Calculated properties

| Compound | System | Functional | Remark | Result |
|---|---|---|---|---|
| MoOCl4 adsorbed on Ru(0001), with a quarter layer of O in hcp hollows (2×2) | coverage 0.99 per nm², intact | rev-vdW-DF2 | at best metastable, as a reacted form is lower in r2SCAN+rVV10 | shortest bond from adsorbate Mo to surface O 2.07 Å |
| MoOCl4 adsorbate on a hydroxylated α-Al2O3(0001) surface with a bridging OH coverage of 15.3 per nm² | coverage 0.73 × 10¹⁴ cm⁻², molecular state | r2SCAN+rVV10 | a bond of the surface opens | shortest bond from adsorbate Mo to surface O 2.04 Å; shortest hydrogen bond (O-H···O, from the surface's H to the acceptor) 1.90 Å; largest change in Mo-Cl bond length on adsorption 0.167 Å; largest change in Mo-O bond length on adsorption 0.028 Å |